According to r2SCAN+rVV10, B3-type Al$_{0.67}$Sc$_{0.33}$N with Ga at 8.33% cation-site occupancy (no applied stress, one SQS realization with cell contents Al$_{28}$Sc$_{16}$Ga$_4$N$_{48}$) has a mean Bader charge of Al of 2.48 e, a mean Bader charge of Sc of 1.87 e, a mean Bader charge of Ga of 1.60 e and a mean Bader charge of N of -2.20 e.
At the r2SCAN+rVV10 level, Ca/Hf co-substituted wurtzite AlN with cation-site fractions of 16.7% Ca and 16.7% Hf ((0001) film, ε$_{xx}$ = ε$_{yy}$ = -3%, single SQS cell (Al$_{32}$Ca$_8$Hf$_8$N$_{48}$)) shows a mean Bader charge of Al of 2.49 e, a mean Bader charge of Ca of 1.42 e, a mean Bader charge of Hf of 2.28 e and a mean Bader charge of N of -2.28 e.
According to r2SCAN+rVV10, Ca/Hf co-substituted wurtzite AlN with cation-site fractions of 8.33% Ca and 8.33% Hf ((0001) film, ε$_{xx}$ = ε$_{yy}$ = -3%, single SQS cell (Al$_{40}$Ca$_4$Hf$_4$N$_{48}$)) has a mean Bader charge of Al of 2.50 e, a mean Bader charge of Ca of 1.42 e, a mean Bader charge of Hf of 2.31 e and a mean Bader charge of N of -2.39 e.
At the r2SCAN+rVV10 level, HfO$_2$ (polar orthorhombic Pca2₁) doped with Al on 6.25% of the cation sublattice and charge-balanced by vacancies on 1.56% of O sites ((001) film, ε$_{xx}$ = ε$_{yy}$ = -2%, single SQS cell (Hf$_{30}$Al$_2$O$_{63}$)) shows a mean Bader charge of Al of 2.60 e, a mean Bader charge of Hf of 2.72 e and a mean Bader charge of O of -1.38 e.
At the r2SCAN+rVV10 level, B3-type Al$_{0.67}$Sc$_{0.33}$N with Y at 16.7% cation-site occupancy (no applied stress, one SQS realization with cell contents Al$_{24}$Sc$_{16}$Y$_8$N$_{48}$) shows a mean Bader charge of Al of 2.47 e, a mean Bader charge of Sc of 1.86 e, a mean Bader charge of Y of 1.94 e and a mean Bader charge of N of -2.18 e.
According to r2SCAN+rVV10, wurtzite Al0.83Sc0.17N with In on 16.7% of the cation sites (stress-free, one quasi-random Al32Sc8In8N48 cell) has a mean Bader charge of Al of 2.49 e, a mean Bader charge of In of 1.53 e, a mean Bader charge of Sc of 1.89 e and a mean Bader charge of N of -2.23 e.
At the r2SCAN+rVV10 level, layered hexagonal Al$_{0.83}$Sc$_{0.17}$N alloyed with Y (4.17% of the cation sublattice), flat layers imposed (no applied stress, one SQS realization with cell contents Al$_{38}$Sc$_8$Y$_2$N$_{48}$) shows a mean Bader charge of Al of 2.51 e, a mean Bader charge of Y of 1.95 e, a mean Bader charge of Sc of 1.88 e and a mean Bader charge of N of -2.38 e.
At the r2SCAN+rVV10 level, wurtzite-structure AlN with 33.3% of its cation sites occupied by La ((0001) film, ε$_{xx}$ = ε$_{yy}$ = -2%, single SQS cell (Al$_{32}$La$_{16}$N$_{48}$)) shows a mean Bader charge of Al of 2.47 e, a mean Bader charge of La of 1.78 e and a mean Bader charge of N of -2.24 e.
According to r2SCAN+rVV10, hexagonal AlN (layered, sheets fixed flat) with an average Sc cation-site occupancy of 16.7% and the dopants limited to every second layer perpendicular to c (Al$_{40}$Sc$_8$N$_{48}$ supercell, zero stress) has a mean Bader charge of Al of 2.52 e, a mean Bader charge of Sc of 1.88 e and a mean Bader charge of N of -2.41 e.
According to r2SCAN+rVV10, hexagonal layered AlN with the atomic layers fixed flat (pinned to the wurtzite polymorph's (0001) surface mesh, biaxial in-plane strain of -2%) has a mean Bader charge of Al of 2.53 e and a mean Bader charge of N of -2.53 e.
At the r2SCAN+rVV10 level, wurtzite Al0.67Sc0.33N with Ga on 8.33% of the cation sites ((0001) film at +3% biaxial strain, one quasi-random Al28Sc16Ga4N48 cell) shows a mean Bader charge of Al of 2.49 e, a mean Bader charge of Sc of 1.90 e, a mean Bader charge of Ga of 1.63 e and a mean Bader charge of N of -2.22 e.
According to r2SCAN+rVV10, (Al, Nb) co-doped monoclinic HfO$_2$ (P21/c) with 6.25% Al and 6.25% Nb on the cation sites (film constrained in plane to the (001) net of the polar phase, biaxially strained by -2%, own lowest-energy orientation, alloy modeled by one Hf$_{28}$Al$_2$Nb$_2$O$_{64}$ SQS) has a mean Bader charge of Al of 2.60 e, a mean Bader charge of Hf of 2.71 e, a mean Bader charge of Nb of 2.89 e and a mean Bader charge of O of -1.36 e.
At the r2SCAN+rVV10 level, AlN in the NaCl (B1) structure containing 16.7% magnesium and 8.33% vanadium on the metal sites (no applied stress, one SQS realization with cell contents Al$_{36}$Mg$_8$V$_4$N$_{48}$) shows a mean Bader charge of Al of 2.54 e, a mean Bader charge of V of 2.03 e, a mean Bader charge of Mg of 1.71 e and a mean Bader charge of N of -2.36 e.
At the r2SCAN+rVV10 level, polar orthorhombic (Pca21) ZrO2 with Al on 3.12% of the cation sites, Y on 3.12% of the cation sites and compensating vacancies on 1.56% of the O sites (stress-free, one quasi-random Zr30AlYO63 cell) shows a mean Bader charge of Al of 2.58 e, a mean Bader charge of Zr of 2.69 e, a mean Bader charge of Y of 2.25 e and a mean Bader charge of O of -1.36 e.
At the r2SCAN+rVV10 level, wurtzite AlN with Y on 16.7% of the cation sites ((0001) film at -1% biaxial strain, one quasi-random Al40Y8N48 cell) shows a mean Bader charge of Al of 2.49 e, a mean Bader charge of Y of 1.97 e and a mean Bader charge of N of -2.40 e.
According to r2SCAN+rVV10, Mg/Ti co-substituted wurtzite AlN with cation-site fractions of 16.7% Mg and 16.7% Ti ((0001) film, ε$_{xx}$ = ε$_{yy}$ = -3%, single SQS cell (Al$_{32}$Mg$_8$Ti$_8$N$_{48}$)) has a mean Bader charge of Al of 2.50 e, a mean Bader charge of Mg of 1.69 e, a mean Bader charge of Ti of 2.02 e and a mean Bader charge of N of -2.29 e.
According to r2SCAN+rVV10, layered hexagonal AlN alloyed with Sc (25% of the cation sublattice), flat layers imposed (epitaxial constraint: wurtzite-phase (0001), biaxial strain -1%, single quasirandom configuration, Al$_{36}$Sc$_{12}$N$_{48}$) has a mean Bader charge of Al of 2.52 e, a mean Bader charge of Sc of 1.85 e and a mean Bader charge of N of -2.35 e.
According to r2SCAN+rVV10, vacancy-compensated Zn-doped wurtzite AlN (Zn on 6.25% of cation sites, vacancies on 2.08% of N sites) (no applied stress, one SQS realization with cell contents Al$_{45}$Zn$_3$N$_{47}$) has a mean Bader charge of Al of 2.50 e, a mean Bader charge of Zn of 1.05 e and a mean Bader charge of N of -2.46 e.
At the r2SCAN+rVV10 level, wurtzite AlN with Be on 12.5% of the cation sites and compensating vacancies on 4.17% of the N sites (stress-free, one quasi-random Al42Be6N46 cell) shows a mean Bader charge of Al of 2.50 e, a mean Bader charge of Be of 1.72 e and a mean Bader charge of N of -2.50 e.
According to r2SCAN+rVV10, the layered hexagonal polymorph of AlN (kept unbuckled) containing 4.17% beryllium in its cation sublattice and 4.17% oxygen in its anion sublattice (no applied stress, one SQS realization with cell contents Al$_{46}$Be$_2$N$_{46}$O$_2$) has a mean Bader charge of Al of 2.53 e, a mean Bader charge of Be of 1.75 e, a mean Bader charge of N of -2.53 e and a mean Bader charge of O of -1.79 e.
According to r2SCAN+rVV10, B3-type Al$_{0.67}$Sc$_{0.33}$N with Lu at 8.33% cation-site occupancy (no applied stress, one SQS realization with cell contents Al$_{28}$Sc$_{16}$Lu$_4$N$_{48}$) has a mean Bader charge of Al of 2.48 e, a mean Bader charge of Sc of 1.86 e, a mean Bader charge of Lu of 1.90 e and a mean Bader charge of N of -2.23 e.
According to r2SCAN+rVV10, wurtzite-structure AlN with 4.17% of its cation sites occupied by Cr (no applied stress, one SQS realization with cell contents Al$_{46}$Cr$_2$N$_{48}$) has a mean Bader charge of Al of 2.50 e, a mean Bader charge of Cr of 1.59 e and a mean Bader charge of N of -2.46 e.
According to r2SCAN+rVV10, Al-doped antipolar orthorhombic Pbca Hf$_{0.5}$Zr$_{0.5}$O$_2$ with 6.25% Al on the cation sites and 1.56% charge-compensating O vacancies on the O sites (film constrained in plane to the (111) net of the polar phase, biaxially strained by -3%, own lowest-energy orientation, alloy modeled by one Hf$_{15}$Zr$_{15}$Al$_2$O$_{63}$ SQS) has a mean Bader charge of Al of 2.59 e, a mean Bader charge of Hf of 2.72 e, a mean Bader charge of Zr of 2.68 e and a mean Bader charge of O of -1.37 e.
At the r2SCAN+rVV10 level, layered hexagonal Al$_{0.67}$Sc$_{0.33}$N alloyed with Ga (16.7% of the cation sublattice), flat layers imposed (epitaxial constraint: wurtzite-phase (0001), biaxial strain +2%, single quasirandom configuration, Al$_{24}$Sc$_{16}$Ga$_8$N$_{48}$) shows a mean Bader charge of Al of 2.51 e, a mean Bader charge of Sc of 1.87 e, a mean Bader charge of Ga of 1.69 e and a mean Bader charge of N of -2.16 e.